Calculated properties

| compound | symmetry | functional | remark | result |
|---|---|---|---|---|
| orthorhombic SrAg2GeS4 | I222 | r2SCAN + spin-orbit coupling | The undoped crystal's own electrons and holes change the coefficient by 10 μV/K or more up to 10¹⁸ per cm³ at 900 K, and the second set's often at heavier doping and lower temperature too. Those values hang on the gap, and on giving electrons and holes the same relaxation time. r2SCAN usually makes a gap too narrow. HSE06 gives these bands a gap of 1.41 eV | intrinsic conductivity per unit relaxation time (σ/τ) at T = 600 K 0.00076 ×10¹⁸ per Ω m s; intrinsic conductivity per unit relaxation time (σ/τ) at T = 900 K 0.022 ×10¹⁸ per Ω m s |
| monoclinic Y4Te2SeS4 | C2/m | r2SCAN+rVV10 | - | frequency of the highest phonon mode 331 cm^-1; frequency of the highest longitudinal optical (LO) mode at the Γ point 325 cm^-1; ⟨ωph⟩ 169 cm^-1; ΘD from the first moment of the phonon DOS 324 K; width of the widest forbidden frequency range between phonon bands 15 cm^-1; zero-point energy (ZPE) 31.4 meV/atom |